First-principles data

HSE06+SOC run on Si0.9375Ge0.0625/Si0.375Ge0.625 on Si0.625Ge0.375(001) finished: conduction band step from Si0.9375Ge0.0625 to Si0.375Ge0.625 = 0.419 eV, valence band step from Si0.375Ge0.625 to Si0.9375Ge0.0625 = -0.435 eV, calculated bandgap of Si0.9375Ge0.0625 = 0.892 eV, calculated bandgap of Si0.375Ge0.625 = 0.876 eV
r²SCAN+rVV10 with HSE06 band edges run on α-Al (100)/hexagonal PbI2 (0001) [4H polytype] interface (remark: this method failed a lab check: a barrier's change between two metals on one substrate) finished: n-type Schottky barrier height = -0.112 eV, p-type Schottky barrier height = 2.31 eV
r²SCAN+rVV10 with HSE06 band edges run on Fm-3m BaO(100) on F-43m GaP(110), fit 2 finished: valence band step from GaP to BaO = -0.972 eV, conduction band step from GaP to BaO = 0.0422 eV
r2SCAN meta-GGA run on KBeAs [P63/mmc, No. 194] finished: ion-clamped dielectric constant (r²SCAN) = 6.10
r²SCAN+rVV10 with HSE06 band edges run on rhombohedral Ni3C (01-12)/tetragonal SrWO4 (101) interface (remark: this method failed a lab check: a barrier's change between two metals on one substrate) finished: n-type Schottky barrier height = 1.43 eV, p-type Schottky barrier height = 4.52 eV
r²SCAN+rVV10 run on cubic GaSb (110) on a cubic BeSe (110) substrate finished: ideal work of separation (W_sep) = 0.168 J m-2, smallest cross-interface atomic separation = 3.64 Å, interfacial dipole energy = 0.0511 eV
r²SCAN+rVV10 with HSE06 band edges run on cubic Mo3Si (100)/hexagonal AlN (10-10) interface (remark: this method failed a lab check: a barrier's change between two metals on one substrate) finished: n-type Schottky barrier height = 2.56 eV, p-type Schottky barrier height = 3.08 eV
r²SCAN+rVV10 run on L21 Co2MnGe (110) on a L21 Co2FeAl (110) substrate finished: ideal work of separation (W_sep) = 5.21 J m-2, smallest cross-interface atomic separation = 2.44 Å, junction contact potential = -0.154 eV